Crystal; Symmetry; Theory; Result
PtTa7Nb7WO40; Cm; r2SCANh; volume 17.6 Å³ per atom
Mg₂VO₅; Pnnm; r2SCAN+U; formation energy -2.52 eV per atom